Computed values

GW (G₀W₀@HSE06) run on C4H4Cl2 in P-1, triclinic, at 3 GPa finished: calculated band gap = 4.87 eV
SevenNet-l3i5 (machine-learned potential) run on Sc2FeAl4Sn2 in I4/mmm finished: lowest ω_opt(Γ) (< 0 if imaginary) = 49.87 cm⁻¹
PET-OMat-S (machine-learned potential) run on NaLaNiCuAs2 in P-6m2, -0.8% biaxial strain in the (0001) plane finished: E(ε) − E(0) = 1.511 meV atom⁻¹, average of the two in-plane principal stresses (tension taken as positive) = -1.495 GPa
mTASK run on Mg2Pb2S2TeSe in Pm, monoclinic (remark: doubtful) finished: me* = 0.21 m_0